Computed values

crystal	space group	functional	crystallographic density D_x [g/cm^3]	mean nearest-neighbour (NN) spacing [Å]	lattice parameter a [Å]	b lattice parameter [Å]	c lattice constant [Å]	Ti-site bond length averaged over the 6 nearest neighbours [Å]
CNTi2	Pmmm	DFT-PBE	5.117	2.124	3.034	6.076	8.574	2.146